| compound | symmetry | case | functional | calculated energy gap [eV] |
|---|---|---|---|---|
| W₅Mo | P4/mmm | lattice parameters set to Nb₅Mo values | HSE06 hybrid DFT | 0.00 |